First-principles data

According to RPBE, a single Mg adatom on TiN(111), with a full layer of F in the places of the next N (unreacted with the surface) (remark: the same calculation in r2SCAN+rVV10 missed its lab check; an idealized termination) has an adsorption energy relative to the isolated gas-phase atom (positive = exothermic) of 0.02 eV.